adsorbate-free Cu(111) surface, ordered monolayer of the amine C8H19N (R-NH2 → RNH2*, R = octyl) / optB88-vdW on rev-vdW-DF2 geometries (remark: this kind of calculation missed its lab check; at one density or more, not every molecule is bonded to the surface) / packing density with the lowest energy per molecule (out of 3.64, 4.55 and 5.21): 3.64 molecules/nm²
adsorbate-free W(110) surface, ordered monolayer of the carboxylic acid C7H6O2 (R-COOH → RCOO* + ½ H2, R = phenyl) / r2SCAN+rVV10 on rev-vdW-DF2 geometries (remark: this kind of calculation missed its lab check; at one density or more, a carboxylate has bent over, and binds through its carbon too) / packing density with the lowest energy per molecule (out of 3.54, 4.04 and 4.72): 3.54 molecules/nm²